Calculated properties

| Crystal | Case | Functional | Remark | Result |
|---|---|---|---|---|
| bare W(110) | reaction [C6H5O]* + HfCl4 → Cl* + [C6H5O]HfCl3* at a full inhibitor layer of phenol (bound by phenol → C6H5O* + ½ H2; 2.7 per nm²), 1.48 nm² cell | rev-vdW-DF2//r2SCAN+rVV10 | not checked against measurements; the top may be a constrained point on the way into the layer | transition-state energy referenced to the reactants at infinite separation -0.48 eV |
| amorphous SiO2 with 4.1 OH per nm² | reaction O-H* + AlHMe2 → O-AlHMe* + CH4 (AlHMe2 = hydridodimethylaluminium) at a full inhibitor layer of (dimethylamino)trimethylsilane (bound by SiMe3(NMe2) + H* → SiC3H9* + C2H7N; 2.8 per nm²), 1.45 nm² cell | rev-vdW-DF2//r2SCAN+rVV10 | not checked against measurements; one patch of a glass that a learned potential made; the slab has a lower form | transition-state energy referenced to the reactants at infinite separation 0.18 eV; barrier height measured from the adsorbed state 0.71 eV; ΔE‡ shift of the TS level by the inhibitor (inhibited − uninhibited, best site on each) 1.05 eV; ΔEr for forming the adsorbed products from the non-interacting reactants -1.69 eV; E(separated products) − E(separated reactants) -1.85 eV |
| clean TiN(100) surface | reaction Mo(cht)(CO)3 → C10H7MoO3* + H* (by C-H scission, on the surface's metal atoms; Mo(cht)(CO)3 = tricarbonyl(cycloheptatriene)molybdenum) at a full inhibitor layer of 3-hexyne (bound by hexyne → C6H9* + ½ H2; 2.8 per nm²), supercell area of 1.78 nm² | r2SCAN+rVV10 | not checked against measurements | transition-state energy referenced to the reactants at infinite separation 1.90 eV; barrier height measured from the adsorbed state 2.57 eV; ΔE‡ shift of the TS level by the inhibitor (inhibited − uninhibited, best site on each) 2.61 eV |
| bare Ru(0001) slab | reaction [C4H9S]* + Ru(acac)2(CO)2 → [C4H9S]Ru(acac)2(CO)* + CO (Ru(acac)2(CO)2 = bis(acetylacetonato)dicarbonylruthenium) at a full inhibitor layer of butanethiol (bound by BuSH → C4H9S* + ½ H2; 5.7 per nm²), less one molecule per cell,, supercell area of 1.57 nm² | r2SCAN+rVV10 | not checked against measurements; from a constrained structure, not a true saddle | transition-state energy referenced to the reactants at infinite separation 4.01 eV; barrier height measured from the adsorbed state 4.78 eV |
| bare Ir(111) slab | reaction Hf(NMe2)4 → C8H23HfN4* + H* (by C-H scission; Hf(NMe2)4 = tetrakis(dimethylamido)hafnium) at a full inhibitor layer of aniline (bound by aniline → aniline*; 1.3 per nm²), supercell area of 1.59 nm² | optB88-vdW//r2SCAN+rVV10 | not checked against measurements; an unconfirmed saddle | transition-state energy referenced to the reactants at infinite separation -0.52 eV; barrier height measured from the adsorbed state 0.84 eV; ΔE‡ shift of the TS level by the inhibitor (inhibited − uninhibited, best site on each) 1.97 eV |
| amorphous HfO2 with 6.7 OH/nm² | reaction [C7H17NO2Si]H* + Hf(NMe2)4 → [C7H17NO2Si]Hf(NMe2)3* + HNMe2 (Hf(NMe2)4 = tetrakis(dimethylamido)hafnium) at a full inhibitor layer of (3-aminopropyl)triethoxysilane (bound by APTES + H* → SiC7H18NO2* + C2H6O; 1.7 per nm²), supercell area of 1.19 nm² | optB88-vdW//r2SCAN+rVV10 | not checked against measurements; one patch of a glass that a learned potential made | transition-state energy referenced to the reactants at infinite separation -0.40 eV; barrier height measured from the adsorbed state 0.80 eV; ΔEr for forming the adsorbed products from the non-interacting reactants -1.02 eV; E(separated products) − E(separated reactants) -0.50 eV |
| amorphous Ta2O5 with 4.7 OH/nm² | reaction O-[C5H13O2Si]* + MoCl5 → O-MoCl4* + [C5H13O2Si]Cl at a full inhibitor layer of trimethoxy(propyl)silane (bound by Si(nPr)(OMe)3 + H* → SiC5H13O2* + CH4O; 1.6 per nm²), supercell area of 1.27 nm² | optB88-vdW//r2SCAN+rVV10 | not checked against measurements; an unconfirmed saddle; one patch of a glass that a learned potential made; the slab has a lower form | transition-state energy referenced to the reactants at infinite separation 0.44 eV; barrier height measured from the adsorbed state 1.73 eV |
| bare Cu(111) | reaction Cu(hfac)2 → Cu(hfac)* + hfac* (Cu(hfac)2 = bis(hexafluoroacetylacetonato)copper) at a full inhibitor layer of aniline (bound by aniline → C6H6N* + ½ H2; 5.4 per nm²), 1.48 nm² cell | optB88-vdW//r2SCAN+rVV10 | not checked against measurements; a lower path may exist; an inhibitor lifts off the surface, over an unknown barrier; from a constrained structure, not a true saddle; includes a rearrangement of the surface; the inhibitors move aside, over an unknown barrier | transition-state energy referenced to the reactants at infinite separation 5.57 eV; ΔE‡ shift of the TS level by the inhibitor (inhibited − uninhibited, best site on each) 7.33 eV |
| amorphous WO3 with 4.1 × 10¹⁴ OH/cm² (model of W native oxide) | reaction O-H* + MoO2Cl2 → O-MoO2Cl* + HCl at a full inhibitor layer of 3-hexyne (bound by hexyne + H* → C6H11*; 2.7 per nm²), less one molecule per cell,, supercell area of 1.46 nm² | r2SCAN+rVV10 | not checked against measurements; one patch of a glass that a learned potential made; the top may be a constrained point on the way into the layer | transition-state energy referenced to the reactants at infinite separation -0.16 eV; barrier height measured from the adsorbed state 0.48 eV; ΔE‡ shift of the TS level by the inhibitor (inhibited − uninhibited, best site on each) 0.13 eV |
| (0001) surface of wurtzite CoO bearing 5.7 bridging OH groups per square nanometre, representing cobalt native oxide | reaction [C6H6N]* + Ru(tmm)(CO)3 → [C6H6N]Ru(tmm)(CO)2* + CO (Ru(tmm)(CO)3 = tricarbonyl(trimethylenemethane)ruthenium) at a full inhibitor layer of aniline (bound by aniline + OH* → C6H6N* + H2O; 3.6 per nm²), less one molecule per cell,, supercell area of 1.40 nm² | optB88-vdW//r2SCAN+rVV10 | not checked against measurements; a higher saddle may lie on the way; from a constrained structure, not a true saddle; the constraint may raise the top; this method nearly closes the oxide's gap | transition-state energy referenced to the reactants at infinite separation 2.85 eV; barrier height measured from the adsorbed state 3.65 eV |
| bare cubic-phase TaN(100) with a distortion | reaction Ru(dmbd)(CO)3 → RuC9H10O3* (in which its C bonds to the surface's N; Ru(dmbd)(CO)3 = tricarbonyl(2,3-dimethylbutadiene)ruthenium), supercell area of 1.54 nm² | RPBE//r2SCAN+rVV10 | r2SCAN+rVV10 missed its lab check on barriers; a structure isn't fully relaxed; its electronic state is in doubt; the ideal slab's distortion is peculiar to this cell | transition-state energy referenced to the reactants at infinite separation 0.56 eV |
| amorphous Al2O3 with 7.2 OH/nm² | reaction O-H* + ZnEt2 → O-ZnEt* + C2H6 (ZnEt2 = diethylzinc) at a full inhibitor layer of aniline (bound by aniline + OH* → C6H6N* + H2O; 4.5 per nm²), supercell area of 1.11 nm² | ωB97M-V//r2SCAN+rVV10 | not checked against measurements; one patch of a glass that a learned potential made; the slab has a lower form | transition-state energy referenced to the reactants at infinite separation 1.37 eV; barrier height measured from the adsorbed state 1.91 eV; ΔE‡ shift of the TS level by the inhibitor (inhibited − uninhibited, best site on each) 1.94 eV; ΔEr for forming the adsorbed products from the non-interacting reactants -1.35 eV; E(separated products) − E(separated reactants) -1.10 eV |
| a-Si3N4 with 4.3 NH2/nm² and 4.3 NH/nm² | reaction N-H* + Ru(tmm)(CO)3 → N-Ru(CO)3(tmm·H)* (Ru(tmm)(CO)3 = tricarbonyl(trimethylenemethane)ruthenium) at a full inhibitor layer of 1,2-ethanedithiol (bound by ethanedithiol + NH2* → C2H5S2* + NH3; 3.4 per nm²), supercell area of 1.16 nm² | ωB97M-V//r2SCAN+rVV10 | not checked against measurements; from a constrained structure, not a true saddle; its edge-sharing tetrahedra may be unusually reactive; one patch of a glass that a learned potential made; the reference layer relaxed to a lower form; the slab has a lower form; the true top may be higher | transition-state energy referenced to the reactants at infinite separation 1.97 eV; ΔE‡ shift of the TS level by the inhibitor (inhibited − uninhibited, best site on each) 1.42 eV |